Formula; Space group; System; Method; Remark; Energy of formation [eV]
Ba₃Ge₂Si₂; Immm; neutral missing Ge atom (v_Ge), 35-atom cell, from the pure elements; PBEsol; -; 1.64
ICl; Cm; neutral Cl vacancy (1-fold site), 32-atom cell, I-rich; LDA; doubtful: it includes the strain energy of another functional's geometry; 0.24